DFT results

| Formula | Symmetry | Theory | V/N [Å^3/atom] |
|---|---|---|---|
| BiSnCu | F4̄3m, no. 216 | PBEsol | 24 |
| BiCuSF₂ | Cmcm, no. 63 | PET-MAD-S 1.6 (machine-learned potential) | 18 |
| VMoS₃Se | Cm, no. 8 | rVV10 | 19 |
| SrCa3Rh2Ag2N2 | Fmmm | HSE06 | 20 |
| Ba4Cd2As3P | Cm | r2SCAN | 32 |
| RuZr₆Se₂ | P6̄2m, no. 189 | HSE12s | 20 |
| SnCdPbSe₃ | C2, no. 5 | PET-MAD-S 1.6 (machine-learned potential) | 27 |
| TiWHf₂O₈ | Cmm2, no. 35 | r2SCAN | 12 |